DFT results

HSE06 on r2SCAN geometries run on amorphous InGaZnO4 of low density (4.75 g/cm³), O atom (bonded to 1 In, 1 Ga and 1 Zn; 2.98 Å from the defect) at an O vacancy (charge 0; the missing O was bonded to 2 In and 1 Ga; nearest metals In at 1.5 Å, Ga at 1.9 Å, Zn at 3.0 Å, In at 3.1 Å and Ga at 3.4 Å) (remark: such values missed their lab check; a learned potential made the glass; includes a lasting rearrangement of the glass) finished: ¹⁷O quadrupolar coupling constant C_Q = 5.24 MHz